DFT results

Formula & Space group & Method & Bulk modulus B [GPa] \\
\hline
AsIrZr & P-62m & PET-MAD-S 1.6 (machine-learned potential) & 169 \\
S3SeZr2 & Pmn2_1 & rVV10 & 37 \\
Hf6TiZr2 & Amm2 & PET-OMAD-S (machine-learned potential) & 103 \\
Ga2Pt4Sr & P4_2/mnm & MACE-MPA-0 (machine-learned potential) & 130 \\
BaPtTe & P63/mmc & PBEsol & 65 \\
FePPd & P4/nmm & SevenNet-l3i5 (machine-learned potential) & 223 \\
CrMo5P4Zr & Amm2 & SevenNet-l3i5 (machine-learned potential) & 214 \\
Cd4MgO5 & I4/m & MACE-MPA-0 (machine-learned potential) & 125 \\
AgAsLi2S4 & I-42m & PBEsol & 42 \\
HgZnCd2S4 & Amm2 & Stillinger-Weber (force field) & 66 \\
Y5ScP2As3Sb & Cm & PET-OMat-S (machine-learned potential) & 73 \\
AgAuZr6 & I4/mmm & EAM (force field) & 101 \\